Q: What does HSE06 give for neutral La<sub>i</sub> in La<sub>2</sub>Pd<sub>4</sub>Zn<sub>3</sub>In (space group P-4m2) (supercell size: 30 atoms)?
A: The density of states N(E) averaged over approximately E<sub>F</sub> ± 0.4 eV is 0.464 states/eV per atom.

Q: What does r²SCAN give for VMnAl<sub>2</sub> (space group P4/mmm)?
A: The density of states N(E) averaged over approximately E<sub>F</sub> ± 0.4 eV is 0.572 states/eV per atom, the spin polarization near the Fermi level is -20.68 % and the largest local magnetic moment (spin contribution) is 3.166 μ_B.

Task: estimate the HISS result for Pb<sub>Ti</sub> (8-fold site) in hexagonal Ti<sub>5</sub>Si<sub>3</sub> (on 1 of 30 sublattice sites).
Answer: density of states N(E) averaged over approximately E<sub>F</sub> ± 0.4 eV 0.401 states/eV per atom

Q: What does LAK give for NbPd<sub>12</sub>Al<sub>3</sub> (space group P4/mmm)?
A: The density of states N(E) averaged over approximately E<sub>F</sub> ± 0.4 eV is 0.510 states/eV per atom.

Q: What does HSE06 give for CaZn<sub>2</sub>Sn<sub>2</sub> (space group P4/nmm)?
A: The density of states N(E) averaged over approximately E<sub>F</sub> ± 0.4 eV is 0.185 states/eV per atom.

Task: estimate the r²SCAN result for ZrHf<sub>4</sub>Co (space group P4/mmm).
Answer: density of states N(E) averaged over approximately E<sub>F</sub> ± 0.4 eV 1.107 states/eV per atom

Task: estimate the r²SCAN result for Hg<sub>Ga</sub> in SrPtGa (space group P6<sub>3</sub>/mmc) (on 1 of 8 sublattice sites).
Answer: density of states N(E) averaged over approximately E<sub>F</sub> ± 0.4 eV 0.525 states/eV per atom

Q: What does r²SCAN give for neutral Vac<sub>Te</sub> (site 5 of 7) in WV<sub>3</sub>SeTe<sub>7</sub> (space group Cm) (supercell size: 36 atoms)?
A: The density of states N(E) averaged over approximately E<sub>F</sub> ± 0.4 eV is 0.293 states/eV per atom, the spin polarization near the Fermi level is 44.57 %, the net magnetic moment of the simulation cell (spin only) is 11.02 μ_B and the largest local magnetic moment (spin contribution) is 1.837 μ_B.

Task: estimate the PBEsol result for Sn<sub>Au</sub> in fluorite-type AuAl<sub>2</sub> (doped with 7.69% tin).
Answer: density of states N(E) averaged over approximately E<sub>F</sub> ± 0.4 eV 0.257 states/eV per atom

Q: What does LDA give for CaLa<sub>2</sub>Pd<sub>3</sub> (space group P4/mmm)?
A: The density of states N(E) averaged over approximately E<sub>F</sub> ± 0.4 eV is 0.659 states/eV per atom.

Task: estimate the TM result for Cd<sub>Sb</sub> in Nb<sub>5</sub>Ge<sub>2</sub>Sb (space group Fmmm) (on 1 of 4 sublattice sites).
Answer: density of states N(E) averaged over approximately E<sub>F</sub> ± 0.4 eV 0.502 states/eV per atom

Q: What does PBEsol give for Pt substituting for Pd in Y3PdAg2 (space group P4/mmm) (1 in 4)?
A: The density of states N(E) averaged over approximately E<sub>F</sub> ± 0.4 eV is 0.765 states/eV per atom.

Task: estimate the r²SCAN+SOC result for neutral V<sub>In</sub> (site 2 of 3) in BaAg<sub>6</sub>In<sub>6</sub> (space group C2/m) (supercell size: 26 atoms).
Answer: density of states N(E) averaged over approximately E<sub>F</sub> ± 0.4 eV 0.361 states/eV per atom

Task: estimate the OFR2 result for neutral P<sub>As</sub> in La<sub>8</sub>As<sub>3</sub>PSe<sub>4</sub> (space group R-3m) (supercell size: 32 atoms).
Answer: density of states N(E) averaged over approximately E<sub>F</sub> ± 0.4 eV 0.443 states/eV per atom

Q: What does PBEsol give for neutral Y<sub>i</sub> in Y<sub>8</sub>SiSe<sub>3</sub>S<sub>4</sub> (space group R-3m) (supercell size: 32 atoms)?
A: The density of states N(E) averaged over approximately E<sub>F</sub> ± 0.4 eV is 0.434 states/eV per atom.

Q: What does r²SCAN+rVV10 give for Ta<sub>4</sub>Cr<sub>9</sub> (space group R-3m)?
A: The density of states N(E) averaged over approximately E<sub>F</sub> ± 0.4 eV is 0.798 states/eV per atom.